Calculated properties

r2SCAN gives an added Ta atom in cubic ruthenium monosilicide in Pm-3m, no. 221 (having taken the site of one Si, which it pushed off) an atomic magnetic moment of tantalum of 0 μ_B, a relaxation volume of 32.6 Å³, a shortest tantalum-silicon distance of 2.61 angstrom and a shortest tantalum-ruthenium distance of 2.66 angstrom.

r2SCAN gives Li on Ga's site next to Zn on Ga's site in wurtzite GaN in P63mc (net spin 2 μB at charge -1 and 1 μB at charge -2) (remark: the pair isn't bound at some charges; such energies were too low in their lab check) a vertical transition energy for radiative electron capture, initial charge state -1 of 1.51 eV, a vertical optical transition energy for electron ionization at q = -2 of 1.94 eV, an Eem^vert (h⁺ capture, initial q = -2) of 0.42 eV and a vertical optical ionization energy, hole to the valence band, initial charge state -1 of 0.85 eV.

PBEsol gives Re on the C site (ReC) in 4H-silicon carbide (4H polytype, quasi-cubic (k) C site, charge +1, 2 unpaired electrons, Re relaxed off the site) (remark: from a small supercell, whose images affect the defect strongly) a Re self-force constant along the softest principal axis of 14.7 eV/Å², a middle eigenvalue of the on-site force-constant matrix of Re of 34.2 eV/Å² and a Re self-force constant along the stiffest principal axis of 34.2 eV/Å².

r2SCAN+rVV10 predicts that the reaction Et* → CH2=CH2* + H* (ligand's decomposition on a metal; following C2H6 → Et* + H) on adsorbate-free Al(111) (1.10 nm² cell) has a TS bond length of the C–H bond that is cleaved of 1.89 angstrom and a minimum possible magnitude of the imaginary frequency at the saddle point of 407 cm⁻¹.

LAK predicts that C replacing O in the TiN(001) / a-Al2O3 / TiN(001) stack with 5.2 O atoms per nm² in excess (8.7 Å from the electrode's outer plane at interface 1, in the amorphous Al2O3, at a site bonded to 3 Al, 8.6×10¹³ per cm²) (remark: one site in one model; includes another atom's leaving its site) has a charge state of the defect when the electrode sets the Fermi level of 2 e, a Bader charge transfer from defect to electrode, in electrons gained by the electrode of 0.73 and a net Bader charge of the C atom of -0.29 e.

RPBE//rev-vdW-DF2 predicts that the reaction Ru(CH2CHCH2)2(cod)* → Ru(CH2CHCH2)(CH2CCH2)(cod)* + H* on Ru(0001) precovered with 7.5 NH per nm² (1.59 nm² cell, cod: 1,5-cyclooctadiene) (remark: the layer has a lower arrangement that the search missed; any barrier to entering the layer is left out) has an energy of the activated complex relative to the reactant in the gas phase of 2.16 eV.

ωB97X-D3(BJ) predicts that the transition structure for formation of Ti(CH3)I3 and Ga(CH3)2I via gas-phase ligand exchange of TiI4 with Ga(CH3)3 (singlet path, step 2 of 2) has a d(Ga–I) for the bond formed by the reaction of 2.56 angstrom and a Mayer bond order (MBO) of the Ga–I bond created during the reaction of 0.75.

HSE06 on r2SCAN geometries gives a Zn atom (bonded to 4 O at 1.95 to 2.05 Å) in amorphous gallium zinc oxide with an atomic Ga:Zn ratio of 1:2 (defect-free, quenched sample 4) (remark: such values missed their lab check; a learned potential made the glass) an electric quadrupole interaction constant C_Q(⁶⁷Zn) of 25.3 MHz.

DD-RSH-CAM gives Ce on the Al site (CeAl) in monoclinic Al7BN8 in Cm, no. 8 (an ordered alloy, on the 4b site with 4 N neighbours at a mean 1.90 Å) (remark: less sure for a partly filled d or f shell; not checked against measurements) a (2+/+) double donor level above the valence band of 0.77 eV, a (2+/+) double donor level below the conduction band of 5.13 eV, a (+/0) donor level above the valence band of 3.27 eV and a (+/0) donor level below the conduction band of 2.62 eV.

r2SCAN+rVV10 predicts that an Al atom (bonded to 3 C, and to F of the surface) of intact adsorbed AlEt3 on β-Si3N4(0001) with 6.0 F and 6.0 NH per nm² (coverage 0.67 per nm²) (remark: at best metastable, as a reacted form is lower) has a bond distance R(Al–C) of 1.97 angstrom, an adsorbate–surface Al–F bond length of 2.12 angstrom and a vertical offset Δz from the highest non-H atom of the pre-adsorption surface of 2.1 angstrom.

DD-PBE0 on HSE06 geometries gives a Ge–F defect pair (GeY–FO) in C-type yttrium(III) oxide (charge -1, spin 1/2, on the Y site with 6 O at a mean 2.28 Å, about C1 symmetry, nucleus: O with 1 Ge at 1.89 Å and 3 Y at 2.25 to 2.40 Å, 1.89 Å from the atom with the most spin) a ¹⁷O hyperfine coupling (Axx + Ayy + Azz)/3 of -2.87 MHz, an A_dip(¹⁷O) (A∥ = A_iso + 2A_dip) of -6.71 MHz, an eQV_zz/h at the ¹⁷O nucleus of -2.94 MHz and an integrated spin magnetization in the atom's Voronoi volume of 0.051 electrons.

DD-PBE0 + transition-state theory with r2SCAN prefactors gives F at an interstitial site in amorphous Ga-Zn oxide (Ga:Zn = 1:1 at. ratio) (mean over sites) (remark: a learned potential made the glass; not checked against measurements; a lower hop is often missed; one hop doesn't show how mobile it is) a log10 of the F jump frequency per second via the lowest-barrier path, q = -1, at 100 °C of -1.5, a log10 of the F jump frequency per second via the lowest-barrier path, q = -1, at 250 °C of 2.7 and a log10 of the F jump frequency per second via the lowest-barrier path, q = -1, at 400 °C of 5.0.

r2SCAN predicts that an O atom (bonded to 2 In and 1 Ga; 1.84 Å from the defect) at interstitial H (charge +1; as a hydroxyl; nearest metals Ga at 2.4 Å, In at 2.6 Å, Ga at 2.7 Å, In at 2.7 Å and Ga at 2.8 Å) in amorphous In-Ga oxide (In:Ga = 2:1) (remark: not checked against measurements; a learned potential made the glass; without the cell's charged background, about 0.2 eV higher per unit of positive charge; with the core hole its sign may differ) has an initial-state contribution to the O 1s binding energy shift from the average over O atoms in the defect-free film of 0.16 eV and an O 1s binding energy shift without final-state effects, relative to the same atom in the absence of the defect of 0.30 eV.

r2SCAN gives Mo at an interstitial site (Mo_{i}) in bromellite (beryllia) (in the lowest form on its migration path) (remark: the supercell may bias an open shell's anisotropy; not checked against measurements) a minimum eigenvalue of the elastic dipole tensor P(q = +2), electron chemical potential at the VBM (positive for a defect that expands the host) of 22.6 eV, an intermediate principal double-force moment of the defect (elastic dipole, positive = expansive), charge +2, Fermi level at the top of the valence band of 25.0 eV and a P1 in the +2 charge state for EF = Ev (elastic dipole principal values ordered P1 ≥ P2 ≥ P3, positive for dilatation of the crystal) of 53.7 eV.

HSE06 predicts that a H–Al defect pair (H_{i}–Al_{Si}) in tetragonal zirconium orthosilicate in I4_1/amd, no. 141 (charge -1, spin 1/2, about C1 symmetry, nucleus: Zr with 8 O at 2.17 to 2.34 Å and 1 H at 2.49 Å, with the most spin) (remark: hardly checked against measurements for such a metal; this charge is never the stable one; much of the isotropic part may be the PAW potential's error; the isotropic part is numerically unsure by about 3 MHz; the orbital term is left out, and may be large; the isotropic part lacks core polarization) has a zirconium-91 principal hyperfine coupling (smallest in magnitude) of 123 MHz, an intermediate-magnitude principal value of the ⁹¹Zr hyperfine tensor of 138 MHz and a ⁹¹Zr hyperfine interaction tensor eigenvalue of greatest magnitude of 211 MHz.

optB86b-vdW on r2SCAN geometries gives Sb on Si's site in Ti3SiC2 in P63/mmc (remark: not checked against measurements) a Sb impurity formation energy, referenced to bulk Sb and bulk Si of 0.39 eV.

PBEsol on rescaled r2SCAN geometries predicts that Pt on one Ni site paired with O displaced from the center of a second, vacant Ni site in orthorhombic nickel monosilicide in Pnma, no. 62 (MnP type structure, 96-site supercell, 2.98 Å apart, on lattice sites 3.85 Å apart, sharing 2 host neighbours, O beside 3 Si) (remark: not checked against measurements; may include binding to the vacancy beside O; the interaction reaches far, so further shells and periodic images may matter) has a pair binding energy (positive when binding is favorable) of 0.032 eV.

HSE06 on r2SCAN geometries gives an O atom (bonded to 1 In and 2 Ga; 2.88 Å from the defect) at interstitial H (charge -1; as a hydroxyl; nearest metals In at 2.5 Å, In at 2.5 Å, In at 2.6 Å, In at 2.8 Å and Ga at 3.0 Å) in amorphous In-Ga oxide (In:Ga = 1:1) (remark: such values missed their lab check; a learned potential made the glass; metals trap two of the electrons, and in HSE06 such forms are almost never as stable as charge +1; includes a lasting rearrangement of the glass) a ¹⁷O C_Q of 4.84 MHz.

HSE06 predicts that missing In atom with H added, near the boundary of amorphous HfO2 on amorphous In2O3 (0.8 Å into the amorphous In2O3 from interface 1) (remark: one site in one model; a metastable level; the glass itself may hold the carrier; involves a charge at which the stack's own anions bond to each other; this method missed its lab check) has an Et − Ev (+2/+1), a-In2O3 of 1.62 eV.

optB88-vdW//rev-vdW-DF2 gives the reaction 3 WOF4(g) + 3/4 (CH3)3CNH2(g) → W(s) + 2 WF6(g) + 3 CO(g) + 33/8 H2(g) + 3/8 N2(g) (remark: this method missed its lab check, putting depositions too far uphill) an electronic reaction energy ΔEr of 7.58 eV, a Gibbs reaction energy at 200 °C, all gases at 1 bar each of 3.07 eV, a Gibbs reaction energy at 300 °C, all gases at 1 bar each of 2.33 eV and a Gibbs reaction energy at 400 °C, all gases at 1 bar each of 1.59 eV.

rev-vdW-DF2//r2SCAN+rVV10 gives the reaction AsH2C(CH3)3(g) + CH3* → AsHC(CH3)3* + CH4(g) (exchange with a surface group; the molecule's H atom bonds to the surface group's C atom, and the rest of the molecule stays on the surface) at a surface Ga atom at the trench's edge on otherwise pristine GaAs(001)-(2×4)β2 (a neighbouring As bears H, 2.55 nm² cell) (remark: not checked against measurements) an adsorption energy of the reactant before it reacts (negative values mean binding) of -0.85 eV, an overall reaction energy, from separated reactants to separated products of -0.42 eV, an E_rxn with the gaseous product still adsorbed, relative to the separated reactants of -0.62 eV and an E_des (product) of 0.19 eV.

HSE06 on r2SCAN geometries predicts that an O atom (bonded to 1 In and 3 Zn; 3.87 Å from the defect) at interstitial H (charge -1; as H on metal; nearest metals Zn at 1.6 Å, Zn at 1.8 Å, Zn at 2.2 Å, Zn at 3.3 Å and Zn at 3.3 Å) in amorphous indium zinc oxide with an atomic In:Zn ratio of 1:5 (remark: such values missed their lab check; a learned potential made the glass; usually not the lowest form at this charge; includes a lasting rearrangement of the glass) has a ¹⁷O C_Q of -2.06 MHz.

PBEsol ΔSCF on HSE06 geometries predicts that a Ga atom (bonded to 4 O at 1.91 to 2.08 Å and 1 N at 2.04 Å; bonded to the added N; 1.0 Å into the amorphous In3GaZn2O8 from the interface) at an O vacancy with added N (charge +1; 0.1 Å into the amorphous In3GaZn2O8 from the interface) in a stack of amorphous Al2O3 on amorphous In3GaZn2O8 (remark: atoms' shifts narrowly missed their lab check; one small model of the interface) has a ΔBE (Ga 2p, same atom, with defect minus without) of 0.15 eV, an initial-state contribution to the Ga 2p core-level shift relative to the same atom without the defect of 0.28 eV and a final-state component of the Ga 2p CLS vs. the same atom in the defect-free cell of -0.13 eV.

r2SCAN+rVV10 predicts that antipolar orthorhombic (Pbca) Hf0.5Zr0.5O2 with Si on 6.25% of cation sites and uncompensated O vacancies on 1.56% of O sites (stress-free, one quasi-random Hf15Zr15Si2O63 cell) has a CN_eff(Si) of 4.6, an average length of bonds to Si of 1.760 angstrom, a CN_eff(Hf) of 6.8, an average length of bonds to Hf of 2.131 angstrom, a CN_eff(Zr) of 6.5 and an average length of bonds to Zr of 2.139 angstrom.